DFT results

r2SCAN+rVV10 on rescaled rev-vdW-DF2 geometries run on In in place of one Rh atom 4.3 Å below the Rh(111) surface (remark: the same calculation in rev-vdW-DF2 missed its lab check on pure metals; the slab may have a lower magnetic state) finished: E_subst for In replacing Rh, with μ(In) = E(InH3, gas) − (3/2)E(H2, gas) and μ(Rh) = E(solid Rh) per atom = -2.28 eV
rev-vdW-DF2 run on stepped Mo(321) with one Mo atom at a depth of 4.0 Å replaced by Ge (remark: this method missed its lab check on pure metals) finished: Ge_Mo defect formation energy with chemical potentials from solid Ge and solid Mo = 0.13 eV